DFT results

According to r²SCAN, Mn5Fe5Ga2 in C2/m, no. 12 has a field gradient Vzz (Ga) of -2.54 ×10²¹ V/m², a field gradient's asymmetry (Ga) of 0.86, a quadrupole coupling size (Ga) of 10.5 MHz and a highest NQR line (Ga) of 5.87 MHz.
At the r2SCAN+rVV10 level, Cs2TlBiCl6 in P21/c, no. 14 shows a volume of 35 Å³ per atom.
At the r²SCAN level, Ni4PtZn5 in P4/mmm, no. 123 shows a states at the Fermi level of 0.28 per eV per atom.
According to r²SCAN, CaScCo4 in F-43m, no. 216 has a net moment of 0.8 μB per atom.
At the r²SCAN level, Ti5Ga3S in P63/mcm, no. 193 shows a field gradient Vzz (Ga) of 5.81 ×10²¹ V/m², a field gradient's asymmetry (Ga) of 0.63, a quadrupole coupling size (Ga) of 24.0 MHz, a highest NQR line (Ga) of 12.8 MHz, a field gradient Vzz (S) of -2.30 ×10²¹ V/m² and a field gradient's asymmetry (S) of 0.08.
At the r²SCAN level, ScMn5Pt6 in Cmmm, no. 65 shows a states at the Fermi level per eV per atom of its element (Sc 3d) of 0.46, a states at the Fermi level per eV per atom of its element (Mn 3d) of 0.16 and a states at the Fermi level per eV per atom of its element (Pt 5d) of 0.11.
At the r²SCAN level, Y2Mg2Ag in I4/mmm, no. 139 shows an energy of formation of -0.2 eV per atom.
According to r²SCAN, BaPdGaAl in R3m, no. 160 has a field gradient Vzz (Al) of 3.41 ×10²¹ V/m², a field gradient's asymmetry (Al) of 0.00, a quadrupole coupling size (Al) of 12.1 MHz and a highest NQR line (Al) of 3.63 MHz.
According to r²SCAN, DyPt4In in F-43m, no. 216 has a nearest neighbours (Pt–Pt) of 2.67 Å, a nearest neighbours (Dy–Pt) of 3.14 Å and a nearest neighbours (Pt–In) of 3.14 Å.
According to r²SCAN, LaPdCu4 in F-43m, no. 216 has a shear modulus of 39.3 GPa, a Young's modulus of 106 GPa, a Poisson ratio of 0.35, a density of 8.99 g/cm³, a hydrostatic bulk modulus of 115 GPa and a universal anisotropy index of 0.00.
At the r2SCAN with spin–orbit coupling level, AgCoSe2 in R3m, no. 160 shows a r2SCAN gap with the coupling of 0.08 eV.
At the r²SCAN level, YMg2Ag in Cmcm, no. 63 shows an elastic constant (C11) of 64.9 GPa, an elastic constant (C12) of 59.1 GPa, an elastic constant (C13) of 49.5 GPa, an elastic constant (C22) of 76.8 GPa, an elastic constant (C23) of 33.6 GPa and an elastic constant (C33) of 74.6 GPa.
According to r2SCAN+rVV10, RbBaNpS4 in I4mm has a band centre from the valence band top (filled shells, Np 5f) of -1.23 eV, an electrons per atom (filled shells, S 3p) of 4.7 and a band centre from the valence band top (filled shells, S 3p) of -1.99 eV.
At the r2SCAN+rVV10 level, C12H16B2CaO6 in P-1 shows an elastic constant (C24) of 0.6 GPa, an elastic constant (C25) of 0.8 GPa, an elastic constant (C26) of -1.0 GPa, an elastic constant (C34) of 3.6 GPa, an elastic constant (C35) of -1.4 GPa and an elastic constant (C36) of 0.0 GPa.
According to r²SCAN, Hf5ZnIn4 in P4/mmm, no. 123 has a volume of 21 Å³ per atom.
According to r²SCAN, TiNb2Ir5 in Pbam has an absorption of a small sphere in water (400 to 700 nm) of 7.4 μm²/μm³ and an absorption of a small sphere in water (700 to 1350 nm) of 3.3 μm²/μm³.
At the r²SCAN level, MnCoAs2 in Pnnm shows a net moment of 1.1 μB per atom.
At the r2SCAN+rVV10 level, EuICl in Pnma, no. 62 shows a mean Bader charge (Eu) of 1.54 e, a mean Bader charge (I) of -0.72 e and a mean Bader charge (Cl) of -0.82 e.
According to r²SCAN, LiAl(CN2)2 in Pbcn, no. 60 has an elastic constant (C11) of 474 GPa, an elastic constant (C12) of 73.9 GPa, an elastic constant (C13) of 49.2 GPa, an elastic constant (C22) of 119 GPa, an elastic constant (C23) of 46.7 GPa and an elastic constant (C33) of 161 GPa.
According to r2SCAN+rVV10, AuGeSe3 in C2/m, no. 12 has a volume of 25 Å³ per atom.
At the r²SCAN level, SrZr5N7 in Cmcm shows an electrons per atom (filled shells, Zr 4d) of 2.2, a band centre from the Fermi level (filled shells, Zr 4d) of -4.53 eV, an electrons per atom (filled shells, N 2p) of 4.2 and a band centre from the Fermi level (filled shells, N 2p) of -4.12 eV.
At the r²SCAN level, Sc2AgAl8 in P4/mmm, no. 123 shows a mean Bader charge (Sc) of 1.28 e, a mean Bader charge (Ag) of -2.74 e and a mean Bader charge (Al) of 0.02 e.
According to r2SCAN+rVV10, Ba12Pt5In in C2/m, no. 12 has a plasma frequency of 1.69 eV, a rms Fermi velocity of 2.95 ×10⁵ m/s, a resistivity times mean free path of 54.1 ×10⁻¹⁶ Ω m², a lowest plasma frequency of 1.51 eV, a highest plasma frequency of 1.97 eV and a resistivity times mean free path along best axis of 40.7 ×10⁻¹⁶ Ω m².
At the r²SCAN level, Ni12InSb3 in P4/mmm, no. 123 shows an electrons per atom (filled shells, Ni 3d) of 8.9, a band centre from the Fermi level (filled shells, Ni 3d) of -1.97 eV, an electrons per atom (filled shells, In 5s) of 1.3, a band centre from the Fermi level (filled shells, In 5s) of -6.81 eV, an electrons per atom (filled shells, In 5p) of 2.5 and a band centre from the Fermi level (filled shells, In 5p) of -4.14 eV.
At the r2SCAN+rVV10 level, CsBaInCl6 in P-31c, no. 163 shows a quadrupole coupling size (Ba) of 44.5 MHz, a highest NQR line (Ba) of 22.3 MHz, a field gradient Vzz (In) of -0.30 ×10²¹ V/m², a field gradient's asymmetry (In) of 0.00, a quadrupole coupling size (In) of 5.62 MHz and a highest NQR line (In) of 0.937 MHz.
At the r²SCAN level, Ni7GaAs2Te2 in I4/mmm shows an interband ε2 (3 eV) of 8.8 and an interband ε2 (5 eV) of 6.0.
According to HSE, RbDyZnTe3 in Cmcm, no. 63 (remark: 4f levels left out) has a computed least direct gap of 2.08 eV, a computed band gap with spin-orbit coupling of 1.83 eV and a computed least direct gap with spin-orbit coupling of 1.85 eV.
According to r2SCAN+U, CaLa2CoO6 in P21/c, no. 14 has an elastic constant (C44) of 67.4 GPa, an elastic constant (C55) of 57.0 GPa, an elastic constant (C66) of 79.1 GPa, an elastic constant (C15) of -4.6 GPa, an elastic constant (C25) of 10.4 GPa and an elastic constant (C35) of -17.2 GPa.
At the r²SCAN level, Rb2MnIr3O12 in R-3m, no. 166 shows a resistivity times mean free path along worst axis of 40.3 ×10⁻¹⁶ Ω m² and a spin polarisation of current of -10 %.
According to r2SCAN+U, AlTiW2O8 in P-1, no. 2 has a mean Bader charge (Al) of 2.60 e, a mean Bader charge (Ti) of 2.38 e, a mean Bader charge (W) of 2.73 e and a mean Bader charge (O) of -1.30 e.
At the r²SCAN level, TiNiRhCu in Pmmm, no. 47 shows a shear modulus of 97.0 GPa, a Young's modulus of 252 GPa, a Poisson ratio of 0.30, a density of 9.00 g/cm³, a hydrostatic bulk modulus of 208 GPa and a universal anisotropy index of 0.60.
According to r²SCAN, TaCuGe in Pnma, no. 62 has an absorption of a small sphere in water (400 to 700 nm) of 13 μm²/μm³ and an absorption of a small sphere in water (700 to 1350 nm) of 5.1 μm²/μm³.